Calculated properties

compound; space group; method; result
cesium barium uranium selenide (CsBaUSe4); Cmcm, #63; r²SCAN+rVV10; "closest U–Se contact distance 2.64 Å; closest Ba–Se contact distance 3.30 Å; closest Cs–Se contact distance 3.38 Å"
iron titanium fluoride (FeTiF6); P-1, #2; r²SCAN+U; "electron effective mass at 20° from [011] 19 m_0; electron effective mass at 23° from [01−1] 38 m_0"
intermetallic Pd7Al3; C2/m, #12; r2SCAN meta-GGA; "abs. cross section per particle volume (small sphere in water, 400–700 nm) 18 μm²/μm³; abs. cross section per particle volume (small sphere in water, 700–1350 nm) 4.5 μm²/μm³"
Ti2Co2RhIrSi2; P-4m2; r2SCAN meta-GGA; SOC-corrected cohesive energy 5.72 eV/atom
Zr3PdPt2Ga2Al; Amm2; r2SCAN meta-GGA; "interband contribution to ε_2 at 3 eV 15; interband contribution to ε_2 at 5 eV 13"
Bi8S3; R-3m; r²SCAN+rVV10; B_0 37 GPa
potassium magnesium plutonium chloride (K3Mg2PuCl9); P-3m1, #164; r²SCAN+U; "distance to the convex hull 60 meV atom⁻¹; ρ 2.87 g/cm^3"
yttrium indium selenide (YInSe2); R3m, #160; r²SCAN+rVV10 shifted to the HSE06 gap; "n(E ⊥ c) at 589 nm 3.35; refractive index for 589 nm light polarised parallel to the c-axis 3.73"
intermetallic La6RhIr2Pt; R3, #146; r2SCAN meta-GGA; "real permittivity ε′ at 633 nm 2.6; imaginary permittivity ε″ at 633 nm 12"
calcium cobalt rhodium oxide (Ca3CoRhO6); C2/c, #15; r²SCAN+U; "hole mass along an axis tilted 16° from [10−1] 2.9 m_0; hole mass along an axis tilted 2° from [101] 9.1 m_0; hole mass along the b-axis 19 m_0"
SrCaS2; P63/mmc; r²SCAN+rVV10; "hole effective mass in the ab plane 2.3 m_0; hole effective mass along c 0.27 m_0"
lithium thallium cobalt fluoride (LiTlCo2F8); Cmmm, #65; r²SCAN+U shifted to the HSE06 gap; "calculated offset of the absorption onset above the band gap 0.57 eV; threshold energy for direct absorption of 10 per micrometer 4.23 eV; coefficient of direct absorption for 589 nm light 0.00 per μm; ideal solar cell efficiency for a 0.5 μm thick absorber with direct absorption only 7.6 %"